First-principles data

- MnCoIn [I4mm]: GGA-PBEsol volume 14.5 Å³ per atom
- TiCoCu [No. 107], +0.8% biaxial strain in the (001) plane: EAM (force field) (remark: doubtful: it relaxed to a cell whose proportions differ from the given one's by over 8%) energy relative to the unstrained cell 0.372 meV/atom, mean in-plane stress, positive in tension 0.568 GPa